Computed values

formula; symmetry; case; method; result; lab value
intermetallic RhCu; #65; -; PBEsol; "density of states within about 0.2 eV of the Fermi level 1.265 states/eV per atom; mean Fermi velocity 3.469 10⁵ m/s"; -
fcc Ir; Fm-3m; at 4 GPa; TPSS; "density of states within about 0.2 eV of the Fermi level 0.891 states/eV per atom; mean Fermi velocity 8.053 10⁵ m/s"; -
tantalum vanadium selenide (TaVSe5); #107; -; SCAN; density of states within about 0.2 eV of the Fermi level 0.630 states/eV per atom; -
ZrTiSiGe; #47; +2% strain applied along the [001] axis; PBEsol; "density of states within about 0.2 eV of the Fermi level 0.538 states/eV per atom; mean Fermi velocity 3.639 10⁵ m/s; energy relative to the unstrained cell 1.309 meV/atom; uniaxial stress, positive in tension 1.563 GPa"; -
platinum palladium nickel germanide (Pt2PdNiGe4); #6; under 6 GPa; SCAN; density of states within about 0.2 eV of the Fermi level 0.278 states/eV per atom; -
intermetallic YPt2InBi; #129; -; PBE; density of states within about 0.2 eV of the Fermi level 0.567 states/eV per atom; -
manganese cobalt sulfide (MnCoS); #216; -; revPBE; "density of states within about 0.2 eV of the Fermi level 0.644 states/eV per atom; mean Fermi velocity 2.413 10⁵ m/s; spin polarisation near the Fermi level 99.80 %; largest spin moment on one atom 3.225 μB"; -
intermetallic Li2MgCd; #225; -; LDA; "density of states within about 0.2 eV of the Fermi level 0.342 states/eV per atom; mean Fermi velocity 9.825 10⁵ m/s"; -
intermetallic Ca2CoAg; #123; biaxial ε∥ = +2%, (001) plane; LAK; "density of states within about 0.2 eV of the Fermi level 0.609 states/eV per atom; mean Fermi velocity 2.866 10⁵ m/s; spin polarisation near the Fermi level -57.42 %; largest spin moment on one atom 1.691 μB"; -
rock-salt ScBi; Fm-3m; -0.5% uniaxial strain along [111]; PBEsol; "density of states within about 0.2 eV of the Fermi level 0.198 states/eV per atom; mean Fermi velocity 6.488 10⁵ m/s; energy relative to the unstrained cell 0.139 meV/atom; uniaxial stress, positive in tension -0.307 GPa"; -
intermetallic PtInAl; #216; -; PBEsol; "density of states within about 0.2 eV of the Fermi level 0.380 states/eV per atom; mean Fermi velocity 10.88 10⁵ m/s; shear modulus (Hill average) 28.90 GPa; Young's modulus (Hill average) 80.43 GPa; elastic constant C11 162.7 GPa; elastic constant C12 104.4 GPa"; -
platinum palladium germanide (PtPdGe2); #26; -; PBE; density of states within about 0.2 eV of the Fermi level 0.264 states/eV per atom; -
WHfSe2Te2; #187; +2% [11-20] uniaxial strain, lateral dimensions fixed; r2SCAN+D3(BJ); "density of states within about 0.2 eV of the Fermi level 0.239 states/eV per atom; energy relative to the unstrained cell 3.063 meV/atom; uniaxial stress, positive in tension 1.667 GPa"; -
Si5CGe4; #160; +1% strain applied along the [0001] axis; PBEsol; "density of states within about 0.2 eV of the Fermi level 0.102 states/eV per atom; energy relative to the unstrained cell 1.133 meV/atom; uniaxial stress, positive in tension 1.913 GPa"; -
tungsten arsenide (WAs); #109; -; LDA; "density of states within about 0.2 eV of the Fermi level 0.625 states/eV per atom; mean Fermi velocity 4.133 10⁵ m/s"; -
Ta3B2Si; #164; at the lattice parameters of Ta3C2Si; AM05; density of states within about 0.2 eV of the Fermi level 0.574 states/eV per atom; -
Ti2SiGe; #47; biaxial ε∥ = -0.5%, (001) plane; PBE; "density of states within about 0.2 eV of the Fermi level 0.614 states/eV per atom; energy relative to the unstrained cell 0.540 meV/atom; mean in-plane stress, positive in tension -1.139 GPa"; -
zirconium ruthenium silicide (ZrRuSi); #189; -; TPSS; density of states within about 0.2 eV of the Fermi level 0.457 states/eV per atom; -
HfMoCP; #156; -; LDA; "density of states within about 0.2 eV of the Fermi level 0.425 states/eV per atom; mean Fermi velocity 3.315 10⁵ m/s"; -
Al3In; I4/mmm; +2% biaxial strain in the (001) plane; RPBE; "density of states within about 0.2 eV of the Fermi level 0.433 states/eV per atom; mean Fermi velocity 13.21 10⁵ m/s"; -
MoSi2; Fm-3m; -; LDA; "density of states within about 0.2 eV of the Fermi level 0.761 states/eV per atom; mean Fermi velocity 4.416 10⁵ m/s"; -
copper rhenium molybdenum oxide (Cu2ReMoO6); #148; -; PBE+U; density of states within about 0.2 eV of the Fermi level 0.546 states/eV per atom; -
titanium hafnium silicide (TiHfSi2); #47; -; SCAN; "density of states within about 0.2 eV of the Fermi level 0.466 states/eV per atom; mean Fermi velocity 4.954 10⁵ m/s"; -
HCoS2; Cmcm; -; r2SCAN; density of states within about 0.2 eV of the Fermi level 0.182 states/eV per atom; -
molybdenum vanadium sulfide (MoVS4); #187; biaxial ε∥ = +1%, (0001) plane; PBE+D3(BJ); "density of states within about 0.2 eV of the Fermi level 0.296 states/eV per atom; spin polarisation near the Fermi level -45.11 %; largest spin moment on one atom 0.706 μB"; -
mercury tin selenide (Hg4SnSe5); #139; -; PBEsol; density of states within about 0.2 eV of the Fermi level 0.338 states/eV per atom; -
zirconium molybdenum carbide (ZrMoC2); #123; +2.25% strain applied along the [001] axis; revPBE; "density of states within about 0.2 eV of the Fermi level 0.454 states/eV per atom; mean Fermi velocity 5.887 10⁵ m/s; energy relative to the unstrained cell 8.853 meV/atom; uniaxial stress, positive in tension 10.35 GPa"; -
LuCuSn; P63mc; +1.6% biaxial strain in the (10-10) plane, other dimensions held; r2SCAN; "density of states within about 0.2 eV of the Fermi level 0.130 states/eV per atom; energy relative to the unstrained cell 5.623 meV/atom; mean in-plane stress, positive in tension 3.080 GPa"; -
InGaSb2N4; #156; at the lattice parameters of InGaAl2N4; PBEsol; density of states within about 0.2 eV of the Fermi level 0.192 states/eV per atom; -
L12 AuCu3; #221; -; r2SCAN; "density of states within about 0.2 eV of the Fermi level 0.250 states/eV per atom; shear modulus (Hill average) 52.07 GPa; Young's modulus (Hill average) 141.1 GPa; elastic constant C11 201.9 GPa; elastic constant C12 141.2 GPa; elastic constant C44 74.76 GPa"; "C11 190.7 GPa (single crystal), C12 138.3 GPa (fcc, single crystal, ordered), C44 66.3 GPa (single crystal); AuCu3 (fcc, Fm-3m): Young's modulus 114.74 GPa (polycrystal)"
intermetallic Ni5Ga3; #65; -; PBEsol; density of states within about 0.2 eV of the Fermi level 0.498 states/eV per atom; -
palladium arsenide (PdAs2); #139; (001) in-plane biaxial strain of +2.4%, no out-of-plane cell relaxation; PBE+D3(BJ); "density of states within about 0.2 eV of the Fermi level 0.425 states/eV per atom; mean Fermi velocity 7.693 10⁵ m/s; energy relative to the unstrained cell 12.79 meV/atom; mean in-plane stress, positive in tension 4.719 GPa"; -